First-principles data

When CH3C(CH2)N* → CH3C(CH)N* + H* on Mo(110) is calculated with rev-vdW-DF2, the length of the breaking C-H bond in the transition state is 1.56 Å, the absolute value of the transition-state imaginary frequency, frozen slab is 1045 1/cm, the net Bader charge of the adsorbate at the transition state is -1.41 e and the ZPE difference between transition state and initial state is -0.13 eV. When a 4-atom Pt cluster on W(110) (lowest heaped or upright form) is calculated with r²SCAN+rVV10, the minimum Pt–Pt distance within the cluster is 2.56 Å, the shortest bond length to surface W is 2.52 Å, the net atomic charge summed over the cluster, Bader method is -2.34 e, the net Hirshfeld spin moment of the cluster is 0.0 μB and the cluster/support interaction energy with the isolated cluster kept at its adsorbed geometry (positive for attraction) is 16.12 eV. When the reaction NH2* → NH* + H* (ligand's decomposition on a metal; following NH3 → NH2* + H) on clean Ru(0001) (1.01 nm² cell) is calculated with transition-state theory on RPBE//r²SCAN+rVV10, the log10[k(100 °C)/s⁻¹] is 4.3, the log10[k(200 °C)/s⁻¹] is 6.1, the log10[k(300 °C)/s⁻¹] is 7.3 and the log10[k(400 °C)/s⁻¹] is 8.1. We ran r²SCAN+rVV10 on one iridium atom on free-standing monolayer 1H-MoSe2 with a vacancy of one molybdenum and three of its selenium neighbours (cut from the upper face) (at the transition state for passing through) (remark: the top is a crossing of two electronic states) and found that its z (mid-plane of the sheet = 0) is -0.09 Å, its Bader partial charge of iridium is -0.34 e, its Hirshfeld moment on Ir is 0.13 μB, its total magnetic moment is 1 μB, its nearest-neighbor Ir–Se distance is 2.41 Å and its nearest-neighbor Ir–Mo distance is 2.95 Å. When Er replacing Si (Er_Si) in β-Si3N4 (charge -1, no free-carrier scattering, 1e20 defects/cm³, averaged over directions) is calculated with PBEsol (partly with r²SCAN force constants) + T-matrix and Boltzmann transport (remark: the same calculation in r2SCAN missed its lab check on dopants that give free carriers; the defect's scattering is probably a little low; this method makes the pure crystal's conductivity far too high), the κ_L (300 K, defect IFC perturbation only) is 59.9 W/mK. We ran r²SCAN+rVV10//rev-vdW-DF2 on the decomposition of chemisorbed or physisorbed Al(C2H5)3F to surface-bound Al(C2H5)3 and F on Al/Rh-terminated RhAl(110) (remark: the same calculation in rev-vdW-DF2 missed its lab check; a bond is so stretched that an adsorbate may be little more than its pieces; the top lies below the separated reactants or products) and found that its activation barrier relative to the adsorbed reactant is 0.52 eV. We ran r²SCAN on r²SCAN+rVV10 geometries on a C atom (in C2F4; bonded to 2 F and C, and to O of the surface) of reacted C2F4 (turned into C2HF4O (with OH from the slab, on Si)) on (101) surface of α-cristobalite SiO2 with a single-silanol density of 4.9 nm⁻² (coverage 0.61 per nm²) (remark: other products may be lower) and found that its ground-state Bader charge of C is 1.82 e, its Bader atomic charge q(C) in the core-hole final state, hole charge counted is 0.75 e and its Bader electron gain ΔN of the adsorbate in response to core ionization (overestimates the transferred charge) is 0.73. When the reaction HfBr* + F* + SiBr4(g) → HfBr2* + SiFBr3(g) at a top Hf atom (originally bonded to 6 F) on amorphous HfF4 (1.39 nm² cell) is calculated with ωB97M-V//r²SCAN+rVV10 (remark: not checked against measurements; one site of one small amorphous model), the ligand uptake energy (negative = exothermic) is -0.29 eV. We ran HSE06 on r²SCAN+rVV10 geometries on perovskite-phase SrTiO3 with Hf occupying 1 of the Ti sites in 4 formula units ((001) film at -2% biaxial strain, space group P4) (remark: not checked against measurements; for one orientation of the dopants) and found that its calculated energy band gap is 3.67 eV. When Mn at the coincidence interface of Cu(111) with W(110) (one solute atom per 1.11 nm², matched at 10:8 surface cells, rotated by 5.3°, W strained by -0.3% and -2.3%) is calculated with DFT (PBEsol) (remark: the same calculation in r2SCAN missed its lab check; an idealized interface, with no sites tried inside the W; the conductor would break within itself first), the effect of solute on work of separation, per solute atom, Rice-Wang (positive = cohesion-enhancing, negative = embrittling), Cu-side fracture surface carrying the solute is 0.32 eV. When the Σ9 (221)[1-10] symmetric tilt grain boundary in CsCl-type NiAl is calculated with DFT (PBEsol) (remark: not checked against measurements; a lower structure may exist), the grain boundary energy per unit area is 1.082 J/m². We ran ωB97M-V//ωB97X-D3(BJ) on the gas-phase ion-pair formation e⁻ + MoCpCl(CO) → MoCpCl⁻ + CO⁺ + e⁻ (remark: not checked against measurements) and found that its thermochemical reaction threshold ΔE(0 K) is 14.55 eV. When a free pair of neutral calcium and tantalum atoms (lowest electronic state found, positive if the Ta end is positive) is calculated with scalar-relativistic r²SCAN, the dipole at 2.2 Å internuclear separation is -2.96 D and the dipole at 2.4 Å internuclear separation is -2.00 D. We ran RPBE on rock salt YS and found that its a is 5.576 Å. Experimentally, YS (Fm-3m) has a = 5.466 Å (NaCl type). We ran HISS on a Si dangling bond (backed by three Si) near the interface of Al2O3 on Si(001) (0.5 Å into the Si from interface 2, the lower (001) face of Si against Al2O3, total charge +1, reaction: Si-H + H on an anion → bare Si + H2) (remark: one path at one site in one model; the same calculation in HSE06 missed its lab check) and found that its E_a,fwd is 2.16 eV, its reverse reaction barrier is 0.34 eV and its energy difference between final and initial states, E_f − E_i is 1.82 eV. We ran ωB97M-V//ωB97X-D3(BJ) on gaseous CF3NF2 (name: pentafluoromethylamine) and found that its energy of the relaxed cation relative to the cation at the neutral geometry is -1.26 eV.